Simulation summary

guyanaite (CrO(OH)) [Pmn2<sub>1</sub>] / r2SCAN+rVV10 / highest Γ-point phonon frequency without LO–TO splitting 2400 cm^-1
Li2CoS2 [P-4m2] / r²SCAN / largest atomic magnetic moment 2.33 μ_B / magnetisation μ<sub>0M</sub> 0.00 T / energy advantage of parallel spin alignment over the best alternative arrangement -73.7 meV per magnetic atom
La-Mg-Zn compound La<sub>4</sub>MgZn<sub>5</sub> [P4/m] / GGA-PBE / net magnetization 0.00 μB/atom
FeF<sub>3</sub> (iron fluoride) [Im-3] / r2SCAN+U / calculated minimum vertical gap between the valence and conduction bands 4.22 eV
γ-CsPbI3 [Pnma] / GGA-PBE / calculated band gap E<sub>g</sub> 1.83 eV
Zr<sub>3</sub>O<sub>4</sub>SeS [P4mm] / r2SCAN+D4 / crystal density 5.94 g/cm^3
NaMnF<sub>3</sub> (sodium manganese fluoride) [P1] / HSE06 / largest atomic magnetic moment 4.28 μ_B / magnetisation μ<sub>0M</sub> 0.58 T / energy advantage of parallel spin alignment over the best alternative arrangement -8 meV per magnetic atom
Sr2CrTcO6 [C2/m] / r2SCAN+U / largest atomic magnetic moment 2.27 μ_B / magnetisation μ<sub>0M</sub> 0.10 T / magnitude of the spin polarization at the Fermi level 100 % / energy advantage of parallel spin alignment over the best alternative arrangement -210 meV per magnetic atom